Simulation summary

DFT-HSE06 predicts that In₂AsP in P4/mmm, No. 123 has a computed E_gap of 0.00 eV. evGW@r2SCAN predicts that Al₃BNP₃ in Cm, No. 8 has a computed E_gap of 1.43 eV. DFT-r2SCAN gives Si₂C₃ in I-4m2, No. 119 an enthalpy of formation of 0.01 eV per atom. DFT-PBEsol predicts that ZrCu₄S₄ in I-42m, No. 121 (+1.6% biaxial strain in the (110) plane, other dimensions held) (remark: without LO-TO splitting) has a highest optical phonon frequency at Γ of 419 cm^-1. WC predicts that ScZrY₂P₂ in Immm, No. 71 (+0.8% biaxial strain in the (001) plane) has a cell volume per atom of 20.5 Å³ per atom. DFT-r2SCAN gives CuCo₇ in Fm-3m, No. 225 (remark: without LO-TO splitting) a highest optical phonon frequency at Γ of 302 cm^-1. DFT-PBEsol gives ScCoC2 in Amm2 a cell volume per atom of 10.2 Å³ per atom. DFT-PBEsol gives NbTaMo4 in Cmm2 an incompressibility of 251 GPa. PBEsol+D3(BJ)-ATM gives NaAlAsH in P63mc (at 6 GPa) a computed minimum direct energy gap of 2.617 eV. DFT-PBEsol predicts that V4InGeN2 in P-6m2 has a resistivity ρ at 300 K of 44.1 uOhm cm. MACE-MPA-0 (machine-learned potential) predicts that MoCr₂Nb₂Ta in Cmmm, No. 65 (remark: without LO-TO splitting) has a highest optical phonon frequency at Γ of 247 cm^-1. DFT-PBEsol predicts that Sc2InAl2N5 in R-3m (at 12 GPa) has a cell volume per atom of 9.8 Å³ per atom. DFT-PBEsol gives In4SOTe4 in Imm2 a maximum phonon frequency at Γ (simulation cell) of 651.4 cm^-1. BLYP+D3(BJ) gives CdNa₂GeTe₂Se₂ in C2, No. 5 (on the lattice of Ag2CdGeTe2Se2) a computed minimum direct energy gap of 0.789 eV. DFT-r2SCAN gives Ba5In in P4/mmm (+2.4% biaxial strain in the (100) plane, other dimensions held) (remark: without LO-TO splitting) a highest optical phonon frequency at Γ of 80 cm^-1. DFT-HSE06 gives GaHgI in P3m1, No. 156 a computed E_gap of 0.35 eV. DFT-r2SCAN gives SbSAt in P2₁/m, No. 11 a m_e* of 0.24 m_e. DFT-PBEsol predicts that Zn₄SiGe₃N₈ in P1, No. 1 has an enthalpy of formation of -0.45 eV per atom. DFT-r2SCAN predicts that AlZn₃ in C2/m, No. 12 has a cell volume per atom of 14.9 Å³ per atom. DFT-PBEsol predicts that HgPb₄Se₃Te₂ in R3m, No. 160 has a wavenumber of the lowest-lying optical phonon at the Brillouin zone centre (negative if imaginary) of 30.86 cm^-1. DFT-HSE06 predicts that MgPbSe2 in P-3m1 has an enthalpy of formation of -0.93 eV per atom. MACE-MPA-0 (machine-learned potential) gives BaCa2O3 in Immm a VRH shear modulus G of 40.04 GPa, a Hill-averaged Young's modulus of 102.7 GPa, a polycrystalline Poisson's ratio ν (Hill average) of 0.282, a polycrystalline P-wave velocity of 5.605 km/s, a v_t (polycrystal) of 3.086 km/s and a Θ_D (elastic) of 394.6 K. DFT-PBEsol gives CuV₃ in Pm-3n, No. 223 a wavenumber of the lowest-lying optical phonon at the Brillouin zone centre (negative if imaginary) of 146.5 cm^-1. DFT-r2SCAN predicts that B4 MgSe has a cell volume per atom of 26.3 Å³ per atom. DFT-HSE06 gives Mg₂BaN₂ in P-3m1, No. 164 (at 6 GPa) a computed E_gap of 1.88 eV. PET-OMAD-S (machine-learned potential) gives AuLaPbSeTe₂ in Cmcm, No. 63 (remark: without LO-TO splitting) a highest optical phonon frequency at Γ of 157 cm^-1. DFT-HSE06 gives chalcopyrite ZnSiAs₂ (remark: doubtful: it includes the strain energy of another functional's geometry) an enthalpy of formation of -0.29 eV per atom. In the lab, it shows a formation enthalpy of -92.9 kJ/mol, or -0.241 eV/atom. DFT (LDA) predicts that AlWNb in I4mm, No. 107 (on the lattice of VWAl) has a density of states within about 0.2 eV of the Fermi energy of 0.550 states/eV per atom and a ⟨v_F⟩ of 4.213 10⁵ m/s. r2SCAN+SOC predicts that AgCu5 in P4/mmm (+0.75% uniaxial strain along [110]) has a density of states within about 0.2 eV of the Fermi energy of 0.289 states/eV per atom, an E_strain of 0.245 meV atom⁻¹ and a uniaxial stress (tension positive) of 0.543 GPa. r2SCAN+rVV10 gives TaZrSi in P4/nmm, No. 129 a computed E_gap of 0.00 eV. r2SCAN+SOC gives VO in R-3m, No. 166 a computed E_gap of 0.00 eV. DFT (LDA) gives Ta₃MgC in Pm-3m, No. 221 a wavenumber of the lowest-lying optical phonon at the Brillouin zone centre (negative if imaginary) of 96.03 cm^-1.